Simulation summary

1. BaSn2Bi2Sb2 (barium tin bismuth antimonide) (R-3m, #166): r2SCAN+rVV10 heat of formation -0.38 eV/atom